According to LAK on r2SCAN geometries, an O atom (bonded to 2 Ga and 1 Zn; 3.08 Å from the defect) at interstitial H (charge -1; as H on metal; nearest metals Ga at 1.5 Å, Ga at 2.4 Å, Ga at 2.6 Å, Ga at 3.0 Å and Ga at 3.1 Å) in Ga-Zn-O in the amorphous phase (Ga:Zn at. ratio 5:1) (remark: such values missed their lab check; a learned potential made the glass; usually not the lowest form at this charge) has a quadrupole coupling C_Q of ¹⁷O of 5.36 MHz.
At the LAK on r2SCAN geometries level, an O atom (bonded to 3 In and 1 Ga; 3.04 Å from the defect) at an O vacancy holding two H (charge +2; as one H on metal and a hydroxyl; the missing O was bonded to 2 In and 2 Zn; nearest metals In at 1.9 Å, Zn at 2.1 Å, Zn at 2.2 Å, In at 2.6 Å and Zn at 3.7 Å) in a-In–Ga–Zn–O with cation ratio In:Ga:Zn = 5:1:3 (remark: such values missed their lab check; a learned potential made the glass) shows a quadrupole coupling C_Q of ¹⁷O of -1.44 MHz.
According to HSE06 on r2SCAN geometries, an O atom (bonded to 2 In and 2 Zn; 2.97 Å from the defect) at an O vacancy with one H 2.6 Å away (charge +1; as H on metal; the missing O was bonded to 1 In and 3 Zn; the metals nearest to the vacant site are Zn at 2.4 Å, Zn at 2.6 Å, Zn at 2.7 Å, In at 2.9 Å and Zn at 3.1 Å) in In-Zn-O in the amorphous phase (In:Zn at. ratio 1:5) (remark: such values missed their lab check; a learned potential made the glass; includes a lasting rearrangement of the glass) has a quadrupole coupling C_Q of ¹⁷O of -1.65 MHz.
According to HSE06 on r2SCAN geometries, an O atom (bonded to 1 In, 1 Ga and 2 Zn; 2.81 Å from the defect) at an O vacancy (charge 0; the missing O was bonded to 2 In, 1 Ga and 1 Zn; nearest metals Ga at 1.6 Å, In at 1.9 Å, Zn at 2.3 Å, In at 2.7 Å and Ga at 3.0 Å) in amorphous In-Ga-Zn oxide (In:Ga:Zn = 1:1:2) (remark: such values missed their lab check; a learned potential made the glass; includes a lasting rearrangement of the glass) has a quadrupole coupling C_Q of ¹⁷O of 2.26 MHz.
According to DFT-r2SCAN, an O atom (bonded to 1 In, 1 Ga and 1 Zn; 3.47 Å from the defect) at an O vacancy (charge +2; the missing O was bonded to 1 In and 3 Zn; nearest metals Zn at 2.2 Å, Zn at 2.2 Å, Zn at 2.3 Å, In at 2.4 Å and Zn at 3.0 Å) in a-In–Ga–Zn–O with cation ratio In:Ga:Zn = 1:3:6 (remark: such values missed their lab check; a learned potential made the glass; includes a lasting rearrangement of the glass) has a quadrupole coupling C_Q of ¹⁷O of 2.95 MHz and a field-gradient asymmetry η of 0.87.
At the HSE06 on r2SCAN geometries level, an O atom (bonded to 1 In, 1 Ga and 1 Zn; 3.51 Å from the defect) at an O vacancy holding one H (charge +1; as H on metal; the missing O was bonded to 1 In and 2 Ga; nearest metals Ga at 1.6 Å, In at 2.5 Å, Ga at 2.8 Å, Ga at 2.8 Å and In at 3.2 Å) in a-In–Ga–Zn–O with cation ratio In:Ga:Zn = 2:3:1 (remark: such values missed their lab check; a learned potential made the glass; includes a lasting rearrangement of the glass) shows a quadrupole coupling C_Q of ¹⁷O of -4.22 MHz.
According to DFT-r2SCAN, an O atom (bonded to 1 In and 3 Zn; 3.87 Å from the defect) at an O vacancy with one H 2.0 Å away (charge -1; as H on metal; the missing O was bonded to 3 In and 1 Zn; the metals nearest to the vacant site are Zn at 1.5 Å, In at 2.0 Å, In at 2.3 Å, In at 2.8 Å and In at 3.0 Å) in In-Zn-O in the amorphous phase (In:Zn at. ratio 1:1) (remark: such values missed their lab check; a learned potential made the glass; it may ionize in a larger cell; metals trap two of the electrons, and in HSE06 such forms are almost never as stable as charge +1) has a quadrupole coupling C_Q of ¹⁷O of -2.51 MHz and a field-gradient asymmetry η of 0.61.
According to HSE06 on r2SCAN geometries, an O atom (bonded to 3 Ga; 2.84 Å from the defect) at an O vacancy holding two H (charge +2; as one H on metal and a hydroxyl; the missing O was bonded to 1 In, 1 Ga and 2 Zn; nearest metals Zn at 1.9 Å, Zn at 2.0 Å, Ga at 2.2 Å, In at 2.4 Å and Ga at 3.5 Å) in amorphous In-Ga-Zn oxide (In:Ga:Zn = 1:4:1) (remark: such values missed their lab check; a learned potential made the glass; the structure isn't a minimum in HSE06) has a quadrupole coupling C_Q of ¹⁷O of 5.38 MHz.
According to HSE06 on r2SCAN geometries, an O atom (bonded to 2 In and 1 Ga; 2.45 Å from the defect) (the higher in coupling of 2 such) at interstitial H (charge -1; as H on metal; nearest metals Ga at 1.6 Å, In at 2.1 Å, Ga at 3.0 Å, Ga at 3.1 Å and Ga at 3.4 Å) in In-Ga-O in the amorphous phase (In:Ga at. ratio 2:1) (remark: such values missed their lab check; a learned potential made the glass; usually not the lowest form at this charge) has a quadrupole coupling C_Q of ¹⁷O of 5.73 MHz.
At the DFT-r2SCAN level, an O atom (bonded to 1 In and 3 Zn; 3.20 Å from the defect) at an O vacancy (charge 0; the missing O was bonded to 1 In and 3 Zn; nearest metals Zn at 1.8 Å, Zn at 1.9 Å, In at 2.2 Å, Zn at 2.8 Å and Zn at 3.4 Å) in amorphous In-Zn oxide (In:Zn = 1:3) (remark: such values missed their lab check; a learned potential made the glass) shows a quadrupole coupling C_Q of ¹⁷O of 3.24 MHz and a field-gradient asymmetry η of 0.39.
According to HSE06 on r2SCAN geometries, an O atom (bonded to 2 In, 1 Ga and 1 Zn; 3.38 Å from the defect) at interstitial H (charge +1; as a hydroxyl; nearest metals Ga at 2.4 Å, Zn at 2.6 Å, Zn at 2.7 Å, In at 2.7 Å and Ga at 3.0 Å) in a-In–Ga–Zn–O with cation ratio In:Ga:Zn = 2:1:3 (remark: such values missed their lab check; a learned potential made the glass) has a quadrupole coupling C_Q of ¹⁷O of 2.96 MHz.
According to HSE06 on r2SCAN geometries, an O atom (bonded to 3 In and 1 Ga; 3.06 Å from the defect) at an O vacancy (charge 0; the missing O was bonded to 2 In and 1 Ga; nearest metals In at 1.7 Å, In at 1.9 Å, Ga at 2.6 Å, Ga at 3.1 Å and Ga at 3.4 Å) in a-In–Ga–Zn–O with cation ratio In:Ga:Zn = 3:2:1 (remark: such values missed their lab check; a learned potential made the glass) has a quadrupole coupling C_Q of ¹⁷O of 4.05 MHz.
According to LAK on r2SCAN geometries, an O atom (bonded to 1 In and 2 Ga at 1.84 to 2.12 Å) (the higher in coupling of 2 such) in amorphous In-Ga oxide (In:Ga = 1:2) (defect-free, quenched sample 4) (remark: such values missed their lab check; a learned potential made the glass; the sign means little, as η is near 1) has a quadrupole coupling C_Q of ¹⁷O of -4.50 MHz.
According to LAK on r2SCAN geometries, an O atom (bonded to 2 In and 2 Zn; 2.91 Å from the defect) at an O vacancy with one H 4.4 Å away (charge -1; as H on metal; the missing O was bonded to 3 In; the metals nearest to the vacant site are In at 1.5 Å, In at 2.2 Å, Ga at 2.5 Å, In at 2.7 Å and In at 3.5 Å) in a-In–Ga–Zn–O with cation ratio In:Ga:Zn = 3:1:2 (remark: such values missed their lab check; a learned potential made the glass; it may ionize in a larger cell; metals trap two of the electrons, and in HSE06 such forms are almost never as stable as charge +1; includes a lasting rearrangement of the glass) has a quadrupole coupling C_Q of ¹⁷O of -1.98 MHz.
At the DFT-r2SCAN level, an O atom (bonded to 2 In and 2 Ga; 3.74 Å from the defect) at an O vacancy (charge 0; the missing O was bonded to 3 In and 1 Ga; nearest metals Ga at 1.6 Å, In at 2.1 Å, In at 2.6 Å, In at 2.6 Å and Ga at 3.6 Å) in In-Ga-O in the amorphous phase (In:Ga at. ratio 1:1) (remark: such values missed their lab check; a learned potential made the glass) shows a quadrupole coupling C_Q of ¹⁷O of 2.47 MHz and a field-gradient asymmetry η of 0.37.
According to DFT-r2SCAN, an O atom (bonded to 3 In and 1 Zn; 3.99 Å from the defect) at an O vacancy holding one H (charge +1; as H on metal; the missing O was bonded to 4 In; nearest metals In at 2.1 Å, In at 2.3 Å, In at 2.3 Å, In at 2.5 Å and In at 3.1 Å) in a-In–Ga–Zn–O with cation ratio In:Ga:Zn = 3:1:1 (remark: such values missed their lab check; a learned potential made the glass) has a quadrupole coupling C_Q of ¹⁷O of 2.29 MHz and a field-gradient asymmetry η of 0.59.
According to LAK on r2SCAN geometries, an O atom (bonded to 2 Ga and 1 Zn; 2.93 Å from the defect) at an O vacancy holding one H (charge +1; as H on metal; the missing O was bonded to 1 Ga and 3 Zn; nearest metals Zn at 1.7 Å, Zn at 2.0 Å, Ga at 2.1 Å, Zn at 2.9 Å and Ga at 3.4 Å) in Ga-Zn-O in the amorphous phase (Ga:Zn at. ratio 1:1) (remark: such values missed their lab check; a learned potential made the glass) has a quadrupole coupling C_Q of ¹⁷O of 5.47 MHz.
According to DFT-r2SCAN, an O atom (bonded to 4 In; 2.52 Å from the defect) at an O vacancy with one H 2.3 Å away (charge -1; as H on metal; the missing O was bonded to 4 In; the metals nearest to the vacant site are Ga at 1.6 Å, In at 2.2 Å, In at 2.3 Å, In at 2.6 Å and In at 3.7 Å) in In-Ga-O in the amorphous phase (In:Ga at. ratio 3:1) (remark: such values missed their lab check; a learned potential made the glass; it may ionize in a larger cell; metals trap two of the electrons, and in HSE06 such forms are almost never as stable as charge +1) has a quadrupole coupling C_Q of ¹⁷O of 3.00 MHz and a field-gradient asymmetry η of 0.59.
According to LAK on r2SCAN geometries, an O atom (bonded to 3 Ga; 3.65 Å from the defect) at interstitial H (charge -1; as H on metal; nearest metals Ga at 1.7 Å, Zn at 1.8 Å, Ga at 2.2 Å, Zn at 3.0 Å and Ga at 3.1 Å) in Ga-Zn-O in the amorphous phase (Ga:Zn at. ratio 2:1) (remark: such values missed their lab check; a learned potential made the glass; usually not the lowest form at this charge; the sign means little, as η is near 1) has a quadrupole coupling C_Q of ¹⁷O of -3.79 MHz.
At the r2SCAN with semicore states level, an O atom (bonded to 2 Ga and 1 Zn at 1.83 to 2.11 Å) in Ga-Zn-O in the amorphous phase (Ga:Zn at. ratio 1:2) (sample 5, generated by quenching, no defect introduced) (remark: such values missed their lab check; a learned potential made the glass) shows a quadrupole coupling C_Q of ¹⁷O of 4.66 MHz.
At the DFT-r2SCAN level, an O atom (bonded to 2 In and 2 Zn; 3.08 Å from the defect) at an O vacancy (charge +2; the missing O was bonded to 1 In, 1 Ga and 1 Zn; nearest metals Ga at 1.9 Å, Zn at 2.1 Å, In at 3.0 Å, In at 3.1 Å and In at 3.4 Å) in a-In–Ga–Zn–O with cation ratio In:Ga:Zn = 1:2:1 (remark: such values missed their lab check; a learned potential made the glass; the structure isn't a minimum in HSE06; includes a lasting rearrangement of the glass; the sign means little, as η is near 1) shows a quadrupole coupling C_Q of ¹⁷O of -1.57 MHz and a field-gradient asymmetry η of 0.97.
According to LAK on r2SCAN geometries, an O atom (bonded to 1 Ga and 2 Zn at 1.81 to 1.95 Å) in Ga-Zn-O in the amorphous phase (Ga:Zn at. ratio 1:5) (sample 6, generated by quenching, no defect introduced) (remark: such values missed their lab check; a learned potential made the glass) has a quadrupole coupling C_Q of ¹⁷O of 4.41 MHz.
According to LAK on r2SCAN geometries, an O atom (bonded to 2 Ga at 1.84 to 1.90 Å) in amorphous Ga2O3 (defect-free, quenched sample 6) (remark: such values missed their lab check; a learned potential made the glass) has a quadrupole coupling C_Q of ¹⁷O of -4.48 MHz.
According to r2SCAN with semicore states, an O atom (bonded to 2 Ga and 1 Zn at 1.86 to 1.99 Å) in a-In–Ga–Zn–O with cation ratio In:Ga:Zn = 1:3:2 (sample 6, generated by quenching, no defect introduced) (remark: such values missed their lab check; a learned potential made the glass) has a quadrupole coupling C_Q of ¹⁷O of 4.75 MHz.